First-principles data

At the rev-vdW-DF2 level, Co(CO)3(NO)/Si-terminated CoSi2(111) with an O precoverage of 2.7 nm⁻² (slab area 1.12 × 10⁻¹⁴ cm² per cell) (remark: the surface itself rearranges) shows a longest Co–C bond in the adsorbed species of 1.80 Å, an intra-adsorbate C–O bond length of 1.15 Å, an intra-adsorbate Co–N bond length of 1.66 Å and an intra-adsorbate N–O bond length of 1.16 Å.